According to r2SCAN+rVV10, the etch step (*Ge)SiF3 + HCl(g) → *GeH + SiClF3(g) (HCl breaking the last Si-Ge back bond) on Ge(111), with one H on each top Ge atom (1.25 nm² cell) (remark: not checked against measurements) has an adsorption energy ΔE_ads of the unreacted species (more negative = more strongly bound) of -0.19 eV, a net energy change from isolated reactants to isolated products of -0.57 eV, an energy of the adsorbed products relative to the separated reactants of -0.76 eV and an energy required to desorb the volatile reaction product of 0.19 eV. At the HSE06-D3(BJ)//r2SCAN+rVV10 level, the etch step (*O)3SiF + H(g) → (*O)2SiF• + *OH (H• breaking the Si-O back bond, from the O side) on SiO2(101) (α-cristobalite, 4.9 F/nm²) (1.63 nm² cell) (remark: not checked against measurements) shows an adsorption energy ΔE_ads of the unreacted species (more negative = more strongly bound) of -0.03 eV, a reaction energy from separated reactants to product of 1.06 eV and a reaction energy ΔE at the best site identified (product minus isolated reactants) of 0.75 eV.